First-principles data

Formula; Symmetry; Case; Theory; Magnetic moment per atom [μB per atom]; measured
SnGeRhVTe₆; -; free-standing 2D crystal; PBE; 0.20; -
RuTiO₄(010) surface; Cmmm, orthorhombic; 13.3 Å thick film; LDA; 0.11; -
B2 FeCo; Pm-3m; -; r2SCAN; 2.38; saturation moment per atom 2.5 μB (0 K)
AlCdCuMn(110) surface; P4mm, tetragonal; 4.0 Å thick film; PBEsol; 0.82; -